electron-impact ion-pair formation from gas-phase GeH4 giving GeH3⁺ and H⁻ / ωB97M-V//ωB97X-D3(BJ) (remark: not checked against measurements) / minimum energy thermochemically required for the reaction at 0 K 10.69 eV
gas-phase ion-pair formation e⁻ + InBr3(NHMe2) → InBr3⁻ + HNMe2⁺ + e⁻ / r²SCAN-D4//ωB97X-D3(BJ) (remark: not checked against measurements) / minimum energy thermochemically required for the reaction at 0 K 6.82 eV
gas-phase ion-pair formation e⁻ + ZnCl(OPh) → Zn(OPh)⁺ + Cl⁻ + e⁻ / PBE0-D3(BJ)//ωB97X-D3(BJ) (remark: not checked against measurements; a ground state's spin is unsure) / minimum energy thermochemically required for the reaction at 0 K 8.31 eV
gas-phase dissociative electron attachment e⁻ + Ti(NMe2)4 → Ti(NMe2)3 + NMe2⁻ / ωB97M-V//ωB97X-D3(BJ) (remark: not checked against measurements) / minimum energy thermochemically required for the reaction at 0 K 2.79 eV
gas-phase dissociative ionization e⁻ + AlCl2(Me-amd) → AlCl2⁺ + Me-amd + 2 e⁻, Me-amd: N,N'-dimethylacetamidinato / ωB97M-V//ωB97X-D3(BJ) (remark: not checked against measurements) / minimum energy thermochemically required for the reaction at 0 K 13.11 eV
gas-phase dissociative ionization e⁻ + BEtCl2 → BCl2⁺ + C2H5 + 2 e⁻ / r²SCAN-D4//ωB97X-D3(BJ) (remark: not checked against measurements) / minimum energy thermochemically required for the reaction at 0 K 11.48 eV
gas-phase DEA reaction CH2ClI + e⁻ → CHClI⁻ + H / B2GP-PLYP-D3(BJ)//ωB97X-D3(BJ) (remark: not checked against measurements) / minimum energy thermochemically required for the reaction at 0 K 2.41 eV
ion-pair production in the gas phase (e + Fe(C2H4)(CO)3 → C2H4⁺ + Fe(CO)3⁻ + e) / r²SCAN-D4//ωB97X-D3(BJ) (remark: not checked against measurements; a ground state's spin is unsure) / minimum energy thermochemically required for the reaction at 0 K 9.57 eV
gas-phase ion-pair formation e⁻ + ZnEt(SiMe3) → ZnEt⁻ + SiMe3⁺ + e⁻ / r²SCAN-D4//ωB97X-D3(BJ) (remark: not checked against measurements) / minimum energy thermochemically required for the reaction at 0 K 8.25 eV
gas-phase dissociative ionization e⁻ + Ta(NEt)Br3 → TaBr3 + NEt⁺ (rearranged) + 2 e⁻ / PBE0-D3(BJ)//ωB97X-D3(BJ) (remark: not checked against measurements; a ground state's spin is unsure) / minimum energy thermochemically required for the reaction at 0 K 13.04 eV
gas-phase dissociative ionization e⁻ + Zr(OtBu) → Zr⁺ + OtBu + 2 e⁻ / PBE0-D3(BJ)//ωB97X-D3(BJ) (remark: not checked against measurements; an atom's spin-orbit lowering may be too small) / minimum energy thermochemically required for the reaction at 0 K 11.19 eV
gas-phase DEA reaction SiBr2 + e⁻ → SiBr⁻ + Br / PBE0-D3(BJ)//ωB97X-D3(BJ) (remark: not checked against measurements) / minimum energy thermochemically required for the reaction at 0 K 2.27 eV
the gas-phase dissociative electron attachment e⁻ + Ge(allyl)Me3 → Ge(allyl)Me2⁻ + CH3 / r²SCAN-D4//ωB97X-D3(BJ) (remark: not checked against measurements) / minimum energy thermochemically required for the reaction at 0 K 1.73 eV
gas-phase dissociative ionization e⁻ + Fe(CO)3(CNMe) → Fe(CO)3 + CNMe⁺ + 2 e⁻, CNMe: methyl isocyanide / B2GP-PLYP-D3(BJ)//ωB97X-D3(BJ) (remark: not checked against measurements; a ground state's spin is unsure; spin-contaminated) / minimum energy thermochemically required for the reaction at 0 K 12.72 eV
ion-pair production in the gas phase (e + Ru(CO)3(OH2) → H2O⁺ + Ru(CO)3⁻ + e) / B2GP-PLYP-D3(BJ)//ωB97X-D3(BJ) (remark: not checked against measurements) / minimum energy thermochemically required for the reaction at 0 K 11.52 eV
loss of H⁻ from TeHCl on gas-phase electron attachment to leave neutral TeCl / ωB97M-V//ωB97X-D3(BJ) (remark: not checked against measurements) / minimum energy thermochemically required for the reaction at 0 K 1.78 eV
gas-phase dissociative ionization e⁻ + Ir(MeCp)(cod) → Ir(cod) + MeCp⁺ + 2 e⁻, cod: 1,5-cyclooctadiene / r²SCAN-D4//ωB97X-D3(BJ) (remark: not checked against measurements; a ground state's spin is unsure) / minimum energy thermochemically required for the reaction at 0 K 12.58 eV
gas-phase DEA channel Ge(SiH3)4 + e⁻ → Ge(SiH3)3 + SiH3⁻ / CCSD(T)//ωB97X-D3(BJ) (remark: not checked against measurements) / minimum energy thermochemically required for the reaction at 0 K 1.62 eV
dissociative ionization of gaseous GeCl2(NH2)2 into GeCl(NH2)2 + Cl⁺ + 2 e⁻ by electron impact / CCSD(T)//ωB97X-D3(BJ) (remark: not checked against measurements) / minimum energy thermochemically required for the reaction at 0 K 17.06 eV
gas-phase dissociative ionization e⁻ + AlH3(OMe2) → AlH3 + Me2O⁺ + 2 e⁻ / CCSD(T)//ωB97X-D3(BJ) (remark: not checked against measurements) / minimum energy thermochemically required for the reaction at 0 K 10.92 eV
the gas-phase dissociative electron attachment e⁻ + Si(NH2)3 → Si(NH2)2 + NH2⁻ / PBE0-D3(BJ)//ωB97X-D3(BJ) (remark: not checked against measurements) / minimum energy thermochemically required for the reaction at 0 K 1.94 eV
the gas-phase dissociative electron attachment e⁻ + InHFCl → InHCl⁻ + F / CCSD(T)//ωB97X-D3(BJ) (remark: not checked against measurements) / minimum energy thermochemically required for the reaction at 0 K 2.61 eV
gas-phase dissociative electron attachment e⁻ + ZnEtCl → ZnEt + Cl⁻ / ωB97M-V//ωB97X-D3(BJ) (remark: not checked against measurements) / minimum energy thermochemically required for the reaction at 0 K 1.07 eV
gas-phase dissociative electron attachment e⁻ + SiMeF → SiMe⁻ + F / CCSD(T)//ωB97X-D3(BJ) (remark: not checked against measurements) / minimum energy thermochemically required for the reaction at 0 K 5.48 eV